With mBJ, we obtain for Cd1 P1 Sb1 Sr2 (#36) a computed bandgap of 1.09 eV.

With N12, we obtain for Cd1 Hg1 Se1 Te1 (#6) (-0.8% uniaxial strain parallel to [001]) (remark: without LO-TO splitting) a top zone-centre optical mode of 167 cm^-1.

Calculations on MoSi2-type Au₂Al (#139) (+3% equibiaxial strain in (110), other strain components zero) with EAM (force field) yield a lowest optical-branch frequency at the BZ center (negative for an imaginary mode) of 79.84 cm^-1.

Calculations on Ga5 Ru1 Y1 (#123) with PBEsol (remark: without LO-TO splitting) yield a top zone-centre optical mode of 262 cm^-1.